Calculated properties

anti-aligned bilayer HfS2 under interlayer sliding (initial stacking AbC AcB, final stacking AbC BaC), under -4% biaxial strain, stacking listed bottom to top, anions in uppercase by r2SCAN+rVV10 (remark: not checked against measurements) → energy of a shear domain wall (Frenkel-Kontorova model) 0.711 eV/nm, energy of a tensile domain wall (Frenkel-Kontorova model) 1.153 eV/nm, width of a tensile domain wall (Frenkel-Kontorova model) 8.28 nm
InGaZnO4 in the amorphous phase, O atom (bonded to 2 In and 1 Ga; 3.84 Å from the defect) at an O vacancy (charge +2; the missing O was bonded to 3 In and 1 Zn; nearest metals Zn at 1.7 Å, In at 2.2 Å, In at 2.3 Å, Ga at 3.1 Å and Ga at 3.3 Å) by r2SCAN (remark: not checked against measurements; a learned potential made the glass; includes a lasting rearrangement of the glass; without the cell's charged background, about 0.2 eV higher per unit of positive charge; with the core hole its sign may differ) → initial-state O 1s binding-energy shift (relative to its element's mean in the defect-free film) -0.54 eV, initial-state O 1s binding-energy shift (relative to the same atom without the defect) -0.15 eV
zinc-blende GeSi (space group F-43m), Ni on Ge's site, ordered model, neutral, 1e20 defects/cm³ by PBEsol (partly with r2SCAN force constants) + T-matrix and Boltzmann transport (remark: the same calculation in r2SCAN missed its lab check; rough, as its electronic state depends on the k-points; the real, disordered material conducts heat much less well; the force constants are rough) → mean phonon-defect scattering rate from the force-constant change alone (0.5 THz) 0.68 ns⁻¹, mean phonon-defect scattering rate from the force-constant change alone (1 THz) 39 ns⁻¹, mean phonon-defect scattering rate from the force-constant change alone (1.5 THz) 280 ns⁻¹, mean phonon-defect scattering rate from the force-constant change alone (2 THz) 61 ns⁻¹, mean phonon-defect scattering rate from the force-constant change alone (3 THz) 100 ns⁻¹, mean phonon-defect scattering rate from the force-constant change alone (4 THz) 74 ns⁻¹
Cl at the Σ7 (21-30)[0001] symmetric tilt grain boundary in hcp Ru, most stable interstitial site, one solute atom per 0.61 nm² by r2SCAN (remark: this method missed its lab check) → segregation energy from a substitutional site in bulk Ru (negative if bound) -1.62 eV
rutile TiO2–SnO2 with (100) superlattice ordering, 1 and 1 cation planes in turn, stress-free, space group Cmm2 by r2SCAN+rVV10 (remark: not checked against measurements) → effective coordination number of Ti 5.7, largest displacement of Ti from its ideal site 0.11 Å, largest displacement of O from its ideal site 0.06 Å
oxygen vacancy with incorporated fluorine near the interface between amorphous Al2O3 and the amorphous In3GaZn2O8 beneath it, 0.4 Å from interface 1 on the amorphous Al2O3 side by HSE06 (remark: one site in one model; shallow levels aren't counted) → stable charge across the gap of amorphous In3GaZn2O8 1 e
bare tungsten(110), tetrakis(dimethylamido)hafnium adsorbed on a full inhibitor layer of chlorotrimethylsilane (bound by SiMe3Cl → SiC3H9* + Cl*; 2.0 per nm²), less one molecule per cell,, 1.48 nm² periodic slab model by transition-state theory on rev-vdW-DF2//r2SCAN+rVV10 (remark: not checked against measurements; the inhibitors move aside, over an unknown barrier; with estimated vibrations) → Arrhenius activation energy of molecular desorption (250 °C) 2.08 eV, log10 of the rate constant of molecular desorption in s⁻¹ (150 °C) -1.1, log10 of the rate constant of molecular desorption in s⁻¹ (250 °C) 3.6, log10 of the rate constant of molecular desorption in s⁻¹ (350 °C) 6.8
clean α-Al2O3(0001), surface O atom (bonded to 2 Al, and to W of the adsorbate; 0.6 Å above the adsorbate-free surface's top heavy atom) beside intact adsorbed WF6, areal coverage of 0.73 per square nanometer by r2SCAN on r2SCAN+rVV10 geometries (remark: partly dissociated, with a bond stretched by over 18%; at best metastable, as a reacted form is lower; a bond of the surface opens) → Bader charge of O (ground state) -1.27 e
SiO2 on Si(110), O atom (bonded to 2 Si at 1.61 to 1.67 Å with an angle of 137°; 3.3 Å from the defect's centre; 0.4 Å into the amorphous SiO2 from the interface) at a Si dangling bond (backed by three Si, a centre of the Pb family) (charge -1; 0.6 Å into the Si from the interface) in a stack by HSE06 ΔSCF (remark: atoms' shifts narrowly missed their lab check; one small model of the interface) → core-level O 1s binding-energy shift (relative to the mean line inside the amorphous SiO2 without the defect) -1.58 eV
cyclo-CH2CH2CH2CH2CH2 adsorbed on the Co/Si-terminated CoSi(100) surface by rev-vdW-DF2 → zero-point energy change on adsorption -0.03 eV, net Bader charge on the adsorbate -0.01 e, work function change on adsorption (one adsorbate per 1.17 nm²) -0.43 eV, highest harmonic wavenumber of the adsorbate 3009 cm-1
Ge–Ge scission by HF in aqueous media (germanium modeled as the GeH(OH)2–GeH3 cluster), microsolvated by 3 extra waters, 1 mol/L etchant, direct reaction without forming an adduct, not the most favorable path found by r2SCAN-D4/SMD//B3LYP-D4 (remark: this method missed its lab check; ωB97M-V's barriers for Ge and SiGe are far above those from measured etch rates) → Gibbs energy barrier at 25 °C (largest rise from the reactants or any minimum reached first) 135.0 kJ/mol
clean (110) surface of molybdenum, C atom (bonded to 3 F and C; C-F 1.34 to 1.36 Å, C-C 1.51 Å) of intact adsorbed hexafluoroacetylacetone (enol), areal coverage of 0.89 per square nanometer by PBEsol ΔSCF on r2SCAN+rVV10 geometries (remark: not checked against measurements) → core-level C 1s binding-energy shift (relative to C bonded to 3 F and C in gaseous Hhfac, 1.32, 1.34, 1.35 and 1.54 Å from its heavy neighbours, after adding the adsorbate-free surface's work function) -2.46 eV